PBEsol on rescaled r²SCAN geometries predicts that a freestanding [110]-oriented nanowire, 0.62 nm in diameter, of Al2Sc in Fd-3m, cubic (9 atoms/cell, cell formula Al6Sc3) (remark: functionals differ widely on its moments) has a maximum magnetic moment per atomic site of 0.05 Bohr magnetons, a lowest site magnetic moment (largest moment taken as positive) of 0.00 Bohr magnetons and a signed sum of atomic magnetic moments in the 9-atom cell of 0.09 Bohr magnetons. r2SCAN meta-GGA predicts that cleavage fracture on (001) planes in Bi2O2Se in I4/mmm, tetragonal (anti-ThCr2Si2-type structure, cut between atomic planes 1.81 Å apart, with Se outermost on one side and Bi on the other) has a largest magnetic moment on any atom after rigid separation by 2.6 Å of 0.36 Bohr magnetons and a largest magnetic moment on any atom after rigid separation by 3.6 Å of 0.42 Bohr magnetons. r2SCAN meta-GGA predicts that a free-standing (100) slab, 1.91 nm thick, of OsSi in Pm-3m, cubic (atomic layers: 13, termination: Si on both faces) (remark: magnetic here, unlike the bulk, perhaps spuriously; functionals differ widely on its moments; another spin state competes) has a maximum magnetic moment per atomic site of 0.14 Bohr magnetons, a lowest site magnetic moment (largest moment taken as positive) of -0.14 Bohr magnetons and a signed sum of atomic magnetic moments in the 13-atom cell of 0.00 Bohr magnetons. r2SCAN meta-GGA predicts that a freestanding [100]-oriented nanowire, 0.98 nm in diameter, of Rh in Fm-3m, cubic (21 atoms per unit cell) (remark: magnetic here, unlike the bulk, perhaps spuriously; functionals differ widely on its moments; another spin state competes) has a maximum magnetic moment per atomic site of 0.94 Bohr magnetons, a lowest site magnetic moment (largest moment taken as positive) of 0.15 Bohr magnetons and a signed sum of atomic magnetic moments in the 21-atom cell of 13.33 Bohr magnetons. PBEsol on rescaled r²SCAN geometries predicts that a freestanding [100]-oriented nanowire, 0.97 nm in diameter, of Mo3Al in Pm-3n, cubic (24 atoms/cell, cell formula Al6Mo18) (remark: functionals differ widely on its moments) has a maximum magnetic moment per atomic site of 0.23 Bohr magnetons, a lowest site magnetic moment (largest moment taken as positive) of -0.03 Bohr magnetons and a signed sum of atomic magnetic moments in the 24-atom cell of 1.11 Bohr magnetons. PBEsol on rescaled r²SCAN geometries gives a free-standing 1.07 nm diameter [0001] nanowire of Ti in P63/mmc (24 atoms per repeat) (remark: functionals differ widely on its moments) a maximum magnetic moment per atomic site of 0.00 Bohr magnetons.